First-principles data

Y2In (011) in P6_3/mmc, #194 | DFT-r2SCAN | work function φ 3.45 eV
monoclinic InGaO3 in C2/m | r2SCAN+rVV10 | heat of formation -2.02 eV atom⁻¹
tetragonal Ru2Si3 in P-4c2, (001) surface | r2SCAN+rVV10 (remark: a learned potential puts a cut that couldn't be used 0.54 J/m² lower; the crystal distorts in a learned potential) | electron affinity at the semilocal level 4.22 eV | E_vac − E_VBM (semilocal DFT) 4.74 eV
SnGe4Te4Se in R3m, #160, Na-on-Sn substitution (Na_Sn) | a hydrogen-like model (on r2SCAN's band mass) (remark: a hydrogen-like estimate) | energy of the defect's acceptor level (E_VBM = 0) 0.00 eV | deepest defect transition level, from the nearer of the VBM and CBM 0.00 eV
TiVO4 in C2/m, #12 | DFT-r2SCAN | heat of formation -2.94 eV atom⁻¹
KCuZrTe3 in P2_1/m, #11 | r2SCAN+rVV10 | D_calc 5.36 g/cc | energy above the lowest-energy combination of other phases -29 meV per atom | cohesive energy Ec 4.02 eV atom⁻¹
Bi7Zn16AlV8O48 in P1, #1 | DFT-r2SCAN | compression modulus 80 GPa
TbPd5Ga2 in I4/mmm | DFT-r2SCAN | volume 15.8 Å³/atom
Ti2Ta3Mo4 (10-13) in P-3m1, #164 | DFT-r2SCAN | specific surface energy 2.61 J/m2
zircon-type hafnium silicate (100) | HSE06, as a correction to r2SCAN | E_vac − EC (HSE06) 1.88 eV | HSE06-calculated ionization energy (IE) 9.12 eV
PtTe in R-3m, #166 | r2SCAN+rVV10 (remark: with most of the surface rearranged) | elongation of the equilibrium crystal shape 1 | flatness of the Wulff polyhedron 2.82 | relative area of the most exposed facet family in the Wulff construction 49 % | mean specific surface energy of the Wulff polyhedron 0.62 J/m2 | energy of formation for a particle 5 nanometres in size -0.231 eV atom⁻¹ | sphericity Ψ of the equilibrium particle shape 0.78
polar orthorhombic zirconium dioxide (100) | DFT-r2SCAN (remark: perhaps lowered by a distortion) | specific surface energy 1.45 J/m2 [measured: ZrO2 (monoclinic, P21/c): mean surface energy = 3.4 J/m² (surface enthalpy, anhydrous surface, averaged over facets, calorimetry on nanoparticles)]
Ge5Te4Se in Imm2, #44 | r2SCAN+rVV10 | heat of formation -0.06 eV atom⁻¹
Dy2Cd3 in Cmcm, #63 | DFT-r2SCAN | volume 25.0 Å³/atom
perovskite cadmium metastannate | DFT-r2SCAN | D_calc 7.65 g/cc | energy above the lowest-energy combination of other phases 9 meV per atom | cohesive energy Ec 4.21 eV atom⁻¹ [measured: density = 7.615 g/cm³ (perovskite type, X-ray cell volume)]
YNiRuSi2 in I-4m2, #119 | DFT-r2SCAN | heat of formation -0.91 eV atom⁻¹